Simulation summary

Compound	Symmetry	Theory	Hyperbolic bandwidth [eV]	Interband ε2 averaged over 800–2500 nm
Co2NiGe	P4/mmm	DFT (r2SCAN)	0.00	43